Calculated properties

DD-PBE0 on HSE06 geometries gives La on Hf's site in monoclinic HfO2 in P21/c (charge +1, spin 1, about C1 symmetry, nucleus: Hf with 7 O at 2.04 to 2.18 Å, 2.04 Å from the atom with the most spin) (remark: a lower, rearranged state exists) a local spin population from Voronoi analysis of -0.023 electrons.
HSE06 on r2SCAN geometries gives an O atom (bonded to 1 In, 1 Ga and 2 Zn; 2.61 Å from the defect) at an O vacancy holding one H (charge -1; as H on metal; the missing O was bonded to 2 In and 1 Ga; nearest metals In at 1.9 Å, Ga at 1.9 Å, In at 2.1 Å, Zn at 3.9 Å and Zn at 3.9 Å) in amorphous InGaZnO4 of low density (5.53 g/cm³) (remark: such values missed their lab check; a learned potential made the glass; metals trap two of the electrons, and in HSE06 such forms are almost never as stable as charge +1) a ¹⁷O QCC (C_Q) of 2.34 MHz.
PBE0-D3(BJ) predicts that gaseous TePh2 has a coordination bond length Te-C, central atom to ligand of 2.107 Å, an IAO net atomic charge on the central tellurium atom of 0.35 e and a central-atom Te charge from Bader charge analysis of 0.54 e.
RPBE//r2SCAN+rVV10 predicts that the reaction SiMe3Cl → SiMe3* + Cl* (SiMe3Cl = chlorotrimethylsilane) on clean TiN(100) surface (lateral cell area: 1.16 nm²) (remark: not checked against measurements) has an energy change of reaction from isolated reactants to adsorbed products of 0.45 eV.
LDA on r2SCAN+rVV10 geometries predicts that a Pca2_1 ZrO2 (111) slab in vacuum (5 cation layers) (polar along c, each face carrying 1 × 2 Cl in place of 1 O per 46 Å²) (remark: not checked against measurements; it may have no barrier to the lower form; only metastable) has a vacuum level difference between the polar faces (positive minus negative) of -1.45 eV.
harmonic transition-state theory on optB88-vdW//rev-vdW-DF2 gives the surface reaction RhO(hfac)(ads) → RhO(ads) + hfac(ads) on Rh(211) (hfac: hexafluoroacetylacetonate) (remark: the same calculation in rev-vdW-DF2 missed its lab check on barriers; the barrier may be too low, as DFT didn't follow the whole path; the saddle is mainly another motion than the bond's breaking) a log10 k_fwd (s⁻¹) at 200 °C of 6.9, a log10 k_fwd (s⁻¹) at 300 °C of 8.1, a log10 k_fwd (s⁻¹) at 400 °C of 8.9 and a log10 of the reverse reaction rate per site in s⁻¹ at unit coverages and 300 °C of 7.4.
RPBE gives a single adatom of Cu on Mo(110) with one quarter of its top-layer sites taken by Ni (remark: not checked against measurements; the added element's arrangement is assumed) an Ea for hopping along the fast-diffusion direction of 0.387 eV.
ωB97X-D3(BJ) gives the gas-phase reaction Al(CH3CH(CH3)O)(CH3)2 + HOSiH2OSiH2OH → Al(OSiH2OSiH2OH)(CH3CH(CH3)O)(CH3) + CH4 (second reactant: a molecular model of a pair of neighbouring silanols; surface modeled: silica) (remark: the new group bends back onto the metal, which a surface may not allow) an Al-O bond length in the first product (bond formed by the reaction) of 1.74 Å, a Mayer bond order between the newly bonded Al and O atoms in the first product of 0.99 and a net atomic charge of Al in the first product by Hirshfeld partitioning of 0.53 e.
rev-vdW-DF2 predicts that the band of the Si-O stretch of OH bonded to Si (mixed with the bend of OH bonded to Si; motion of the slab's own bonds; 4 modes per cell) at the reacting site before the step O-H* + Si(nPr)(OMe)3 → O-Si(nPr)(OMe)2* + MeOH on α-cristobalite SiO2(101) with a single-silanol density of 4.9 nm⁻² (lateral cell size 1.6 nm²) (remark: such values missed their lab check in r2SCAN+rVV10) has a mean harmonic wavenumber weighted by IR intensity of 883 cm-1.
harmonic transition-state theory on rev-vdW-DF2 gives SiH3SiH2* dissociation into SiH3* and SiH2* on W(110) (remark: this method missed its lab check on barriers; the path may rise further; the barrier may be far too high, as the path may not begin at the reactant's lowest pose; only an estimate, as no saddle converged; further bonds break past the saddle) a log10 of the reverse reaction rate per site in s⁻¹ at unit coverages and 300 °C of -6.6.
RPBE//rev-vdW-DF2 predicts that CCHCHCC* → CHCHCC* + C* on Al/Rh-terminated RhAl(110) (remark: the barrier may be too low, as DFT didn't follow the whole path) has a transition-state energy relative to the adsorbed reactant of 2.01 eV.
LAK gives La10Si8O3 in P6/mmm (relaxed using the r2SCAN functional) a ⟨vF⟩ of 2.94 ×10⁵ m/s.
r2SCAN+rVV10 gives wurtzite-type AlN doped with titanium on 2.08% of the cation sites and carbon on 2.08% of the anion sites (stress-free, Al47TiCN47 SQS supercell, one configuration) an Al effective coordination number of 4.0, an average length of bonds to Al of 1.892 Å, a Ti effective coordination number of 4.0, an average length of bonds to Ti of 1.939 Å, a N effective coordination number of 4.0 and an average length of bonds to N of 1.892 Å.
r2SCAN gives a Ga atom (neighbours O at 1.82, 1.83, 1.84 and 1.86 Å; nearest metal Zn at 2.91 Å; 2.6 Å from the defect) at interstitial H (charge 0; as H on metal; nearest metals Zn at 1.7 Å, In at 2.3 Å, Zn at 2.5 Å, Ga at 2.6 Å and Ga at 3.2 Å) in a-In–Ga–Zn–O with cation ratio In:Ga:Zn = 1:3:6 (remark: a learned potential made the glass; the structure isn't a minimum in HSE06; this form is never the stable one in HSE06) an integrated s spin density within the atom's PAW sphere of -0.001 electrons, a np↑ − np↓ within the atomic PAW sphere of -0.002 electrons and a d contribution to the atomic spin moment inside the PAW sphere of 0.000 electrons.
r2SCAN ΔSCF predicts that a defect pair of Sn at a substitutional site and Zn at a substitutional site in diamond cubic Si in Fd-3m (charge -2, atom: Sn with 1 Zn at 2.52 Å and 3 Si at 2.54 Å, part of the defect) (remark: such values missed their lab check, which had only other elements; one k-point can split like atoms by about 0.3 eV) has a ΔEB(Sn 3d) relative to Sn_Si (q = 0) of -1.19 eV, an initial-state Sn 3d binding-energy shift with respect to the Sn_Si defect with charge 0 of -1.14 eV and a final-state relaxation contribution to the Sn 3d BE shift (reference: Sn on the Si sublattice at charge 0) of -0.05 eV.
r2SCAN+rVV10 predicts that a Mo atom (in ClMoO2; bonded to 2 O and Cl, and to Ru of the surface) of the adsorbed product of the step MoO2Cl2 → MoO2Cl* + Cl* on bare Ru(0001) surface (coverage 0.99 × 10¹⁴ cm⁻²) (remark: the product may have lower forms) has a Mo-O bond distance of 1.78 Å, a Mo-Cl bond distance of 2.27 Å, a Mo(adsorbate)-Ru(surface) bond distance of 2.48 Å and a Δz above the uppermost heavy atom of the adsorbate-free surface of 2.1 Å.
rev-vdW-DF2//r2SCAN+rVV10 gives CO2 on β-Si3N4(0001) with surface coverages of 6.0 OH/nm² and 6.0 NH/nm² (undissociated, 0.67 molecules/nm²) (remark: not checked against measurements; the surface is metastable, as it has a lower form) an adsorbate binding energy Eb (more negative = stronger binding) of -0.23 eV.
PBEsol at r2SCAN's lattice gives a defect pair of a H interstitial and a H interstitial in cuprite (Cu2O) (charge 0, C1 symmetry, local vibrational mode: the 2nd highest of 6 found about its light atoms, mainly a stretch of Cu-H) (remark: the structure may be metastable in r2SCAN; the defect has a further local mode, which wasn't calculated; rough, as the stretch pulls hard on its neighbours) a harmonic vibrational wavenumber of 1476 cm-1.
harmonic transition-state theory on RPBE//rev-vdW-DF2 predicts that the reaction Mo(OH)* + H* → Mo* + H2O* on Mo/N-terminated β-Mo2N(001) (remark: the saddle is only one stage's, and another may be higher; a much lower path may exist; DFT didn't follow the whole path) has a 200 °C forward rate constant per site at unit coverages, log10(k/s⁻¹) of -12.2, a 300 °C forward rate constant per site at unit coverages, log10(k/s⁻¹) of -8.0, a 400 °C forward rate constant per site at unit coverages, log10(k/s⁻¹) of -5.1 and a log10 of the reverse reaction rate per site in s⁻¹ at unit coverages and 300 °C of 6.4.
PBEsol on HSE06 geometries gives a defect pair of a Si-site vacancy and a F interstitial in 4H-SiC (4H polytype, charge -1, spin 1, on the hexagonal site of Si, about Cs symmetry, nucleus: Si with 4 C at 1.82 to 1.90 Å, 1.82 Å from the atom with the most spin, mean of 4 alike) a local spin population from Voronoi analysis of 0.010 electrons.
r2SCAN-D4//ωB97X-D3(BJ) gives gaseous InH(NMe3) (name: hydrido(trimethylamine)indium) (remark: not checked against measurements) a vertical ionization energy of 6.77 eV and an adiabatic ionisation potential (AIP) of 6.56 eV.
LAK gives NaZn4Sb3 in P63/mmc (r2SCAN structure) (remark: its Fermi surface is small, so slight doping could change this greatly; it has a gap, or nearly one, in some functional, so may be no metal) a ρ₀λ product along a (constant mean free path approximation) of 363 ×10⁻¹⁶ Ω m², a (ρ₀λ)_c, constant mean free path of 1660 ×10⁻¹⁶ Ω m² and a resistivity-mean free path product ρλ in the constant-λ approximation (from the orientationally averaged conductivity) of 491 ×10⁻¹⁶ Ω m².
r2SCAN gives the 12 non-hydroxyl O atoms (those within 4 Å of the defect) at interstitial H (charge +1; as a hydroxyl; nearest metals Ga at 2.4 Å, In at 2.6 Å, In at 2.6 Å, In at 2.9 Å and In at 3.2 Å) in amorphous In-Ga oxide (In:Ga = 1:1) (remark: not checked against measurements; a learned potential made the glass; without the cell's charged background, about 0.2 eV higher per unit of positive charge) a site-averaged initial-state O 1s CLBE shift relative to the same sites without the defect of 0.14 eV.
r2SCAN+rVV10 on rev-vdW-DF2 geometries gives an ordered monolayer of the phosphonic acid C12H11O3P (R-PO(OH)2 → RPO3H* + H*, R = biphenyl-4-yl, H* on a surface anion) on pristine (0001) face of the α polymorph of Al2O3 (remark: this kind of calculation missed its lab check; at one density or more, protons moved, so the layer isn't quite the equation's product; at one density or more, includes a rearrangement of the surface) an energetically most favorable coverage on a per-molecule basis (out of 2.56, 3.41 and 5.11) of 2.56 molecules/nm².
r2SCAN gives AlN:Sc (layered hexagonal, planarity enforced, 25% of cation sites, adjacent (0001) planes filled sequentially) (Al36Sc12N48 supercell, cell shape and volume relaxed to zero stress) (remark: not checked against measurements) an E − Ewz of 141.2 meV per formula unit.
HISS predicts that interstitial hydrogen near the interface between amorphous ZrO2 and the underlying amorphous SiO2 (distance to interface 1 = 4.6 Å, in a-ZrO2, CN(O) = 1 at q = +1, CN(Zr) = 3 at q = -1) (remark: one site in one model; the H stays a proton, with its electrons on the stack's own atoms; its depth differs with its charge; the same calculation in HSE06 missed its lab check) has an effective correlation energy U_eff at charge state 0 of -2.87 eV.
RPBE//rev-vdW-DF2 predicts that the reaction NiCp2* → Ni(Cp)* + (Cp)* on Si-terminated NiSi2(111) (remark: DFT didn't follow the whole path) has a transition-state energy relative to the adsorbed reactant of 0.68 eV and a transition-state energy relative to the gas-phase reactant of 0.57 eV.
scalar-relativistic r2SCAN gives a two-atom system of uncharged S and V in free space (in the lowest electronic state located) a ΔE from the lowest to the next-lowest electronic configuration found at R = 0.2 Å of 0.09 eV, a ΔE from the lowest to the next-lowest electronic configuration found at R = 0.25 Å of 0.13 eV, a ΔE from the lowest to the next-lowest electronic configuration found at R = 0.45 Å of 0.26 eV, a ΔE from the lowest to the next-lowest electronic configuration found at R = 0.5 Å of 0.70 eV, a ΔE from the lowest to the next-lowest electronic configuration found at R = 0.7 Å of 0.38 eV and a ΔE from the lowest to the next-lowest electronic configuration found at R = 0.8 Å of 0.32 eV.
transition-state theory on r2SCAN+rVV10 predicts that one He atom in Al3O3N (amorphous) (at one supercell's bottleneck, ringed by 5 Al, 1 N and 4 O atoms and centred 1.67 Å from the nearest atom of the empty host, with a closest He–O contact of 1.93 Å) (remark: not checked against measurements; a learned potential made the glass; uncertain by an order of magnitude or more; a real film may be far more permeable) has a log10 of that cell's dilute-gas permeability in mol/(m s Pa) at 25 °C of -47.0, a log10 of that cell's dilute-gas permeability in mol/(m s Pa) at 200 °C of -34.6 and a log10 of that cell's dilute-gas permeability in mol/(m s Pa) at 400 °C of -28.4.
harmonic transition-state theory on rev-vdW-DF2 predicts that the reaction TiHBr3* + H* → TiBr3* + H2* on Al-terminated γ-TiAl(110) (remark: this method missed its lab check on barriers; the saddle is only one stage's, and another may be higher; a lower path, on which other bonds change too, may exist; DFT didn't follow the whole path) has a 200 °C forward rate constant per site at unit coverages, log10(k/s⁻¹) of -1.9, a 300 °C forward rate constant per site at unit coverages, log10(k/s⁻¹) of 0.8, a 400 °C forward rate constant per site at unit coverages, log10(k/s⁻¹) of 2.7 and a log10 of the reverse reaction rate per site in s⁻¹ at unit coverages and 300 °C of 6.0.
TASK on r2SCAN geometries predicts that the APB on (110) in InAs in F-43m (laterally displaced from the ideal geometry, in-plane biaxial strain ε = −2%, periodic faults 30 Å apart) (remark: not checked against measurements) has a calculated decrease in band gap of 0.276 eV, a ΔE_VBM (E_VBM minus that of the perfect crystal) of 0.217 eV and a conduction-band-edge shift with respect to the defect-free crystal, ΔE_CBM of -0.058 eV.
B2GP-PLYP-D3(BJ)//ωB97X-D3(BJ) gives the gas-phase dissociation c-C4H2F6 → C4H2F5 (SMILES F[C]1CC(F)(F)C1(F)F) + F (parent molecule: 1,1,2,2,3,3-hexafluorocyclobutane) (remark: not checked against measurements) an energy required to break the bond at T = 0 K of 4.96 eV.